With r2SCAN+rVV10 on rescaled rev-vdW-DF2 geometries, we obtain for inward diffusion of N at the stepped Mo(321) surface (1.8 N atoms/nm², from its most stable site on the surface to that up to 2.15 Å deep) an overall activation energy (no ZPE) of 2.52 eV.